{"compound": "tetragonal Ag1 Au7 Zn2", "space_group": "I4/mmm", "method": "r²SCAN", "mean Bader basin volume (Ag) [Å³]": 15.2, "mean Bader basin volume (Au) [Å³]": 20.3, "mean Bader basin volume (Zn) [Å³]": 11.7}
{"compound": "orthorhombic Al9 Ge2 La3", "space_group": "Immm", "method": "r²SCAN", "nearest neighbours (Al–Ge) [Å]": 2.61, "nearest neighbours (Al–Al) [Å]": 2.66, "nearest neighbours (La–Ge) [Å]": 3.25, "nearest neighbours (La–Al) [Å]": 3.26}
{"compound": "Mn2Fe7", "space_group": "P-3m1", "method": "r²SCAN", "wavelength (dip in reflectance) [nm]": 450, "reflectance (dip in reflectance) [%]": 45}
{"compound": "monoclinic Cu3 K1 Se2", "space_group": "C2/m", "method": "r²SCAN", "mean Bader basin volume (K) [Å³]": 21.1, "mean Bader basin volume (Cu) [Å³]": 13.2, "mean Bader basin volume (Se) [Å³]": 28.5}
{"compound": "La2MgIr3Al4", "space_group": "P-4m2", "method": "r²SCAN", "reflectance (450 nm) [%]": 54, "reflectance (550 nm) [%]": 49, "reflectance (633 nm) [%]": 54, "reflectance (650 nm) [%]": 54}
{"compound": "monoclinic Ag1 Se1 Te2 Y4", "space_group": "P2/m", "method": "r2SCAN+rVV10", "unscreened plasma energy of free electrons [eV]": 2.79, "least unscreened plasma energy over polarisations [eV]": 2.37, "lowest plasmon [eV]": 15.03, "sunlight absorbed by an opaque piece [%]": 55, "daylight through a 10 nm film [%]": 52, "width of hyperbolic range [eV]": 0.00}
{"compound": "trigonal Al8 Mg3 Sr1", "space_group": "P3m1", "method": "r²SCAN", "nearest neighbours (Al–Al) [Å]": 2.68, "nearest neighbours (Mg–Al) [Å]": 3.12, "nearest neighbours (Sr–Al) [Å]": 3.23}
{"compound": "GaF3·3H2O", "space_group": "R3m", "method": "r2SCAN+rVV10", "distance to the next valence band [eV]": 0.00}
{"compound": "orthorhombic Al4 Pt1 Rh1 Sr2", "space_group": "Amm2", "method": "r²SCAN", "mean Bader charge (Sr) [e]": 1.35, "mean Bader charge (Rh) [e]": -3.60, "mean Bader charge (Pt) [e]": -3.79, "mean Bader charge (Al) [e]": 1.17}
{"compound": "Li2InSbI6", "space_group": "R-3", "method": "r2SCAN+rVV10", "field gradient's asymmetry (Sb)": 0.00, "quadrupole coupling size (Sb) [MHz]": 13.8, "highest NQR line (Sb) [MHz]": 4.13, "field gradient Vzz (I) [×10²¹ V/m²]": 35.7, "field gradient's asymmetry (I)": 0.22, "quadrupole coupling size (I) [MHz]": 594}
{"compound": "Mn2HfSnO6", "space_group": "R3", "method": "r2SCAN+U", "elastic constant (C15) [GPa]": -2.7}
{"compound": "hexagonal Au3 Hf3 Ni2", "space_group": "P-62m", "method": "r²SCAN", "nearest neighbours (Hf–Ni) [Å]": 2.66, "nearest neighbours (Ni–Au) [Å]": 2.67}
{"compound": "monoclinic Ca2 O6 Ta1 Ti1", "space_group": "P2_1/m", "method": "r2SCAN+U", "field gradient Vzz (Ti) [×10²¹ V/m²]": 4.22, "field gradient's asymmetry (Ti)": 0.49, "quadrupole coupling size (Ti) [MHz]": 25.2, "highest NQR line (Ti) [MHz]": 5.26, "field gradient Vzz (Ta) [×10²¹ V/m²]": 18.8, "field gradient's asymmetry (Ta)": 0.15}
{"compound": "orthorhombic Au2 Pd8 Se1", "space_group": "Imm2", "method": "r²SCAN", "permittivity at 633 nm (ε1)": -7.6, "permittivity at 633 nm (ε2)": 19}
{"compound": "hexagonal Cr1 Ge3 Nd1", "space_group": "P6_3/mmc", "method": "r²SCAN", "absorption of a small sphere in water (400 to 700 nm) [μm²/μm³]": 9.7, "absorption of a small sphere in water (700 to 1350 nm) [μm²/μm³]": 3.2}
{"compound": "Eu(CO3)F", "space_group": "C2", "method": "r2SCAN shifted to the HSE06 gap", "calculated onset above band gap [eV]": 0.00, "onset of direct absorption at 10 per μm [eV]": 2.43, "direct absorption at 589 nm [per μm]": 0.00, "efficiency of an ideal solar cell 0.5 μm thick by direct absorption [%]": 16.8}